NbW3S4Se4, free-standing 2D crystal / LDA / density of electronic states g(E) within roughly 0.4 eV on either side of the Fermi level 0.388 states/eV per atom
lautite (CuAsS) / BLYP / density of electronic states g(E) within roughly 0.4 eV on either side of the Fermi level 0.084 states/eV per atom